Computed values

Compound, Symmetry, System, Method, Result
tetragonal PtRh, P4/mmm, -, GGA-PBEsol, "DOS within ~0.4 eV of E_F 1.559 states/eV per atom; free-carrier plasma energy averaged over all directions 9.209 eV; Drude plasma frequency for light polarized in the basal plane 9.065 eV; bare c-axis plasma frequency ω_p,c 9.490 eV; direction-averaged ρλ 3.218 10⁻¹⁶ Ω m²; ρ_0λ within the basal plane 3.291 10⁻¹⁶ Ω m²"
monoclinic ordered W0.5Mo0.5Si2, C2/m, "neutral Mo monovacancy (V_Mo), cell size N_atoms = 36", WC, DOS within ~0.4 eV of E_F 0.132 states/eV per atom
trigonal MoTaSSe3, P3m1, "neutral Ta monovacancy (V_Ta), cell size N_atoms = 24", PBE+D3(BJ), DOS within ~0.4 eV of E_F 0.251 states/eV per atom
tetragonal Al2Ni3, P4/mmm, "Pd-for-Ni substitution (Pd_Ni) (next to 4 Al and 10 Ni), 1 in every 24 substituted", GGA-PBEsol, DOS within ~0.4 eV of E_F 0.654 states/eV per atom; spin polarization near E_F -4.99 %; maximum spin magnetic moment on a single atom 0.127 Bohr magnetons